With r2SCAN, we obtain for interstitial H in non-crystalline In-Zn oxide of metal ratio In:Zn = 1:3 (charge -1, with H bonded to In at 1.76 Å, and 2.56 Å from the nearest O) (remark: a learned potential made the glass; this method's wavenumbers just missed their lab check) a largest harmonic wavenumber of the hydrogen vibrations of 1644 cm-1 and a Bader charge of H of -0.39 e.

Calculations on an O vacancy filled by one H in amorphous In-Ga-Zn oxide, In:Ga:Zn atomic ratio 5:1:6 (charge +1, with H bonded to Zn at 1.74 Å, Zn at 1.75 Å, Zn at 1.91 Å, and 2.73 Å from the nearest O) with r2SCAN (remark: a learned potential made the glass; this method's wavenumbers just missed their lab check) yield a largest harmonic wavenumber of the hydrogen vibrations of 1335 cm-1 and a Bader charge of H of -0.48 e.

Calculations on hydrogen interstitial (H_i) in a-In-Ga-Zn-O with In:Ga:Zn = 1:2:1 (charge -1, with H bonded to In at 1.78 Å, and 2.58 Å from the nearest O) with r2SCAN (remark: a learned potential made the glass; this method's wavenumbers just missed their lab check) yield a largest harmonic wavenumber of the hydrogen vibrations of 1543 cm-1 and a Bader charge of H of -0.40 e.

With r2SCAN, we obtain for hydrogen interstitial (H_i) in a-In-Ga-Zn-O with In:Ga:Zn = 2:1:1 (charge -1, with H bonded to In at 1.76 Å, and 2.44 Å from the nearest O) (remark: a learned potential made the glass; this method's wavenumbers just missed their lab check) a largest harmonic wavenumber of the hydrogen vibrations of 1677 cm-1 and a Bader charge of H of -0.42 e.

With r2SCAN, we obtain for low-density a-InGaZnO4 (5.53 g/cm³) with interstitial H (charge -1, with H bonded to Zn at 1.64 Å, Ga at 1.96 Å, and 2.56 Å from the nearest O) (remark: a learned potential made the glass; this method's wavenumbers just missed their lab check) a largest harmonic wavenumber of the hydrogen vibrations of 1462 cm-1 and a Bader charge of H of -0.44 e.

With r2SCAN, we obtain for an O vacancy holding one H in amorphous In-Ga-Zn oxide (In:Ga:Zn = 5:1:3) (charge +1, with H bonded to Zn at 1.66 Å, In at 2.03 Å, In at 2.20 Å, and 2.76 Å from the nearest O) (remark: a learned potential made the glass; this method's wavenumbers just missed their lab check) a largest harmonic wavenumber of the hydrogen vibrations of 1489 cm-1 and a Bader charge of H of -0.48 e.

Calculations on interstitial H in non-crystalline In-Zn oxide of metal ratio In:Zn = 1:5 (charge -1, with H bonded to Zn at 1.64 Å, Zn at 1.71 Å, and 2.54 Å from the nearest O) with r2SCAN (remark: a learned potential made the glass; this method's wavenumbers just missed their lab check) yield a largest harmonic wavenumber of the hydrogen vibrations of 1654 cm-1 and a Bader charge of H of -0.42 e.

Calculations on interstitial H in amorphous In-Ga-Zn oxide (In:Ga:Zn = 4:1:1) (charge -1, with H bonded to Ga at 1.55 Å, and 2.47 Å from the nearest O) with r2SCAN (remark: a learned potential made the glass; this method's wavenumbers just missed their lab check) yield a largest harmonic wavenumber of the hydrogen vibrations of 1921 cm-1 and a Bader charge of H of -0.37 e.